monoclinic NbSnS4 (space group C2/m), nanosheet, 2 ML
functional: PBE+D3(BJ)
mean distance to the nearest neighbour: 2.475 Å
height between the outermost atoms: 8.595 Å
mean spacing of the layers: 5.637 Å

rhombohedral In2SbBi(11-20) surface (space group R3m), t_film = 7.2 Å
functional: DFT (PBE)
mean distance to the nearest neighbour: 2.898 Å
distance between the film's outermost nuclei: 5.416 Å
shortest distance between two atoms: 2.865 Å

monoclinic PdTa2S3Se3 (space group Cm), nanosheet, 2 ML
functional: PBE+D3(BJ)
mean distance to the nearest neighbour: 2.448 Å
height between the outermost atoms: 9.739 Å
mean spacing of the layers: 5.961 Å

rhombohedral elemental magnesium(0001) surface (space group R-3m), t_film = 5.2 Å
functional: DFT (PBEsol)
mean distance to the nearest neighbour: 3.166 Å
distance between the film's outermost nuclei: 2.658 Å
shortest distance between two atoms: 3.166 Å

SnGeSb4Te4Se4, nanosheet
functional: DFT (PBEsol)
mean distance to the nearest neighbour: 2.848 Å
height between the outermost atoms: 10.96 Å
lattice constant a: 4.127 Å
lattice constant b: 7.146 Å
mean distance from Te to its 3 nearest neighbours: 2.959 Å
mean distance from Se to its 3 nearest neighbours: 2.861 Å

delta-zinc(II) chloride(0 1 0) surface, t_film = 15.6 Å
functional: DFT (PBEsol)
mean distance to the nearest neighbour: 2.232 Å
distance between the film's outermost nuclei: 14.33 Å
shortest distance between two atoms: 2.099 Å

hcp Rh (space group P63/mmc), (10-11) surface, 6.2 Å film
functional: DFT (PBE)
mean distance to the nearest neighbour: 2.650 Å
distance between the film's outermost nuclei: 4.354 Å
shortest distance between two atoms: 2.641 Å

monoclinic Ni2AuAg(0 1 0) surface (space group C2/m), t_film = 4.2 Å
functional: DFT (PBE)
mean distance to the nearest neighbour: 2.527 Å
distance between the film's outermost nuclei: 2.912 Å
shortest distance between two atoms: 2.279 Å

orthorhombic W2Mo(0 0 1) surface (space group Fmmm), t_film = 20.2 Å
functional: DFT (PBE)
mean distance to the nearest neighbour: 2.715 Å
distance between the film's outermost nuclei: 17.78 Å
shortest distance between two atoms: 2.673 Å

orthorhombic Mg2ZnO3(0 1 0) surface (space group Immm), t_film = 6.3 Å
functional: DFT (PBEsol)
mean distance to the nearest neighbour: 2.099 Å
distance between the film's outermost nuclei: 4.297 Å
shortest distance between two atoms: 2.074 Å

orthorhombic indium(II) selenide(0 1 0) surface (space group Pnnm), t_film = 16.7 Å
functional: DFT (PBE)
mean distance to the nearest neighbour: 2.710 Å
distance between the film's outermost nuclei: 13.77 Å
shortest distance between two atoms: 2.692 Å

monoclinic Sn2S3Se (space group Pm), nanosheet, 4 ML
functional: PBE+D3(BJ)
mean distance to the nearest neighbour: 2.608 Å
height between the outermost atoms: 20.81 Å
mean spacing of the layers: 5.935 Å

Co2ZrSi2 (space group I4/mmm), (100) surface, 3.7 Å film
functional: DFT (PBEsol)
mean distance to the nearest neighbour: 2.303 Å
distance between the film's outermost nuclei: 2.444 Å
shortest distance between two atoms: 2.207 Å

zirconium sulfocarbide MAX phase(11-20) surface (space group P63/mmc), t_film = 6.8 Å
functional: DFT (PBE)
mean distance to the nearest neighbour: 2.323 Å
distance between the film's outermost nuclei: 5.560 Å
shortest distance between two atoms: 2.214 Å

chalcopyrite CuInSe2 (space group I-42d), (110) surface, 4.1 Å film
functional: DFT (PBEsol)
mean distance to the nearest neighbour: 2.425 Å
distance between the film's outermost nuclei: 2.713 Å
shortest distance between two atoms: 2.323 Å

rhombohedral AuBiAsCl (space group R3m), nanosheet, 4 ML
functional: PBE+D3(BJ)
mean distance to the nearest neighbour: 2.764 Å
height between the outermost atoms: 28.59 Å
mean spacing of the layers: 7.806 Å

monoclinic Cu2Zn(1 0 0) surface (space group C2/m), t_film = 11.8 Å
functional: DFT (PBE)
mean distance to the nearest neighbour: 2.548 Å
distance between the film's outermost nuclei: 10.39 Å
shortest distance between two atoms: 2.493 Å

rhombohedral Pb2SSe(11-20) surface (space group R-3m), t_film = 4.3 Å
functional: DFT (PBE)
mean distance to the nearest neighbour: 2.763 Å
distance between the film's outermost nuclei: 1.962 Å
shortest distance between two atoms: 2.730 Å

monoclinic Ga4AlAs4Sb(0 1 0) surface (space group Cm), t_film = 6.1 Å
functional: DFT (PBEsol)
mean distance to the nearest neighbour: 2.464 Å
distance between the film's outermost nuclei: 4.843 Å
shortest distance between two atoms: 2.429 Å

AuGaAl (space group R-3m), (11-20) surface, 8.5 Å film
functional: DFT (PBEsol)
mean distance to the nearest neighbour: 2.608 Å
distance between the film's outermost nuclei: 6.759 Å
shortest distance between two atoms: 2.570 Å

trigonal ScCu2AlO4(11-20) surface (space group P-3m1), t_film = 7.5 Å
functional: DFT (LDA)
mean distance to the nearest neighbour: 1.838 Å
distance between the film's outermost nuclei: 6.193 Å
shortest distance between two atoms: 1.770 Å

tetragonal TiVO4(1 0 0) surface (space group P-421m), t_film = 6.8 Å
functional: DFT (PBEsol)
mean distance to the nearest neighbour: 1.822 Å
distance between the film's outermost nuclei: 6.459 Å
shortest distance between two atoms: 1.743 Å

tetragonal VTiTaC3(1 1 0) surface (space group I4mm), t_film = 4.3 Å
functional: DFT (PBEsol)
mean distance to the nearest neighbour: 2.057 Å
distance between the film's outermost nuclei: 2.252 Å
shortest distance between two atoms: 1.972 Å

trigonal Co2NiSi6(10-10) surface (space group P-3m1), t_film = 13.0 Å
functional: DFT (PBEsol)
mean distance to the nearest neighbour: 2.276 Å
distance between the film's outermost nuclei: 11.83 Å
shortest distance between two atoms: 2.252 Å